DFT results

Compound, Case, Theory, Remark, Transition level above valence band of 4H-SiC (+1/0) [eV]
interstitial H near the interface of SiO2 with the ±c faces of 4H-SiC, "2.0 Å into the amorphous SiO2 from interface 2, the C face, (000-1), of 4H-SiC against SiO2, bonded to 1 O at charge +1, bonded to 1 C at charge -1", r2SCAN meta-GGA, "one site in one model; a metastable level in HSE06; the H stays a proton, with its electrons on the stack's own atoms; the same calculation in HSE06 missed its lab check", 0.86